First-principles data

1. Si on C's site near the interface of nitrided SiO2 on 4H-SiC(11-20), 2.1 Å into the 4H-SiC from interface 2, at a site bonded to 4 Si: hybrid DFT (HSE06) (remark: one site in one model) net spin magnetic moment in charge state +1 1 μ_B, shortest bond distance from the Si atom, to a neighboring Si, charge state +1 2.165 angstrom, intrinsic atomic orbital charge, Si atom, q = +1 -0.16 e, largest Hirshfeld atomic magnetic moment, on Si, in charge state +1 0.28 μ_B